Simulation summary

PBEsol predicts that FePd2SeS (space group Ima2) has an electronic DOS in a window of about ±0.4 eV centered on the Fermi energy of 0.543 states/eV per atom and a mixing enthalpy with respect to Ibam FePd2Se2 and Ibam FePd2S2 of 5.562 meV/atom. PBEsol predicts that a neutral Mg vacancy (site 2 of 3) in Mg5Y3 (space group Cmmm) (32-atom cell) has an electronic DOS in a window of about ±0.4 eV centered on the Fermi energy of 0.900 states/eV per atom.